| Compound | Symmetry | Theory | Volume [Å³/atom] |
|---|---|---|---|
| Ca₅Sm₂Ir | R3̄m | r²SCAN | 38.8 |